Calculated properties

Task: estimate the PBEsol on r2SCAN+rVV10 geometries result for an m-HfO<sub>2</sub> (111) slab in vacuum (P21/c, 5 cation layers) (adsorbate density 3 H<sub>2</sub>O/49 Å² on each face) (remark: not checked against measurements; sensitive to the arrangement of H).
Answer: magnitude of the difference between its faces' vacuum levels 0.00 eV

Q: What does r2SCAN+rVV10 give for an m-Hf<sub>0.5</sub>Zr<sub>0.5</sub>O<sub>2</sub> (010) slab in vacuum (P21/c, 6 cation layers) (Hf planes alternating with Zr planes, NH<sub>3</sub> coverage: 1 per 27 Å² cell on each face) (remark: not checked against measurements; sensitive to the arrangement of H)?
A: The magnitude of the difference between its faces' vacuum levels is 0.04 eV and the change in ionisation energy from the bare film (from the bulk band edge, mean of both faces) is -1.51 eV.

Q: What does LDA on r2SCAN+rVV10 geometries give for an m-ZrO<sub>2</sub> (-101) slab in vacuum (P21/c, 8 cation layers) (1 substitutional (NH)_O per 35 Å² of each surface) (remark: not checked against measurements; sensitive to the arrangement of H)?
A: The magnitude of the difference between its faces' vacuum levels is 0.00 eV.

Task: estimate the LDA on r2SCAN+rVV10 geometries result for a freestanding (01-12)-oriented α-Al<sub>2</sub>O<sub>3</sub> (corundum structure, R-3c) film 8 cation layers thick (Miller indices referred to a 4.8 × 4.8 × 13.0 Å cell, 1 NH<sub>3</sub> adsorbed per 24 Å² surface cell on each side) (remark: not checked against measurements; sensitive to the arrangement of H).
Answer: magnitude of the difference between its faces' vacuum levels 0.01 eV

Q: What does LDA on r2SCAN+rVV10 geometries give for a freestanding (001) film of orthorhombic TiO<sub>2</sub> (brookite, space group Pbca) with a thickness of 6 cation layers (Miller indices referred to a 9.2 × 5.4 × 5.1 Å cell, 5 H<sub>2</sub>O adsorbed per 50 Å² surface cell on each side) (remark: not checked against measurements; some molecules are loosely bound and turn easily; sensitive to the arrangement of H)?
A: The magnitude of the difference between its faces' vacuum levels is 0.79 eV.

Q: What does PBEsol on r2SCAN+rVV10 geometries give for a free-standing (001) film of 6 cation layers cut from β (C2/m) Ga2O3 (indexed on a 12.2 × 3.0 × 5.8 Å cell, 2×1 cell, with 2 HCl taken up on each face per 37 Å² cell) (remark: not checked against measurements; sensitive to the arrangement of H)?
A: The magnitude of the difference between its faces' vacuum levels is 0.00 eV.

Q: What does r2SCAN+rVV10 give for a free-standing (01-11) film of 6 cation layers cut from hexagonal (P-3m1) La2O3 (2×1 slab supercell, top and bottom each binding 3 H<sub>2</sub>O per 55 Å² cell, (hkl) in the 3.9 × 3.9 × 6.1 Å setting) (remark: not checked against measurements; sensitive to the arrangement of H)?
A: The magnitude of the difference between its faces' vacuum levels is 0.00 eV and the change in ionisation energy from the bare film (from the bulk band edge, mean of both faces) is 0.25 eV.